Calculated properties

Q: What does PBEsol (partly with r2SCAN force constants) + T-matrix and Boltzmann transport give for a substitutional Al impurity at the Hf site (AlHf) in monoclinic HfO2 (direction-averaged, q = +1, n_def = 1e20 cm⁻³, carrier-phonon scattering not included) (remark: the same calculation in r2SCAN missed its lab check on dopants that give free carriers; the defect's scattering is probably a little low; the host's anharmonic force constants fit less well than usual; rough, as a distortion around the defect is nearly unstable)?
A: The phonon thermal conductivity at 300 K with defect-induced force-constant changes but no mass difference is 9.25 W m-1 K-1.

Task: estimate the HSE06 (partly with r2SCAN force constants) + T-matrix and Boltzmann transport result for Ir on C's site in 4H-SiC (space group P63mc) (4H polytype, quasi-cubic (k) C site, charge +1, no free-carrier scattering, 1e20 defects/cm³, averaged over directions) (remark: the same calculation in r2SCAN missed its lab check on dopants that give free carriers; the defect's scattering is probably a little low; from a small supercell, whose images affect the defect strongly).
Answer: phonon thermal conductivity kph at 300 K for a Casimir length of 20 nm 25.3 W m-1 K-1, phonon thermal conductivity kph at 300 K for a Casimir length of 100 nm 55.0 W m-1 K-1 and phonon thermal conductivity kph at 300 K for a Casimir length of 1000 nm 91.9 W m-1 K-1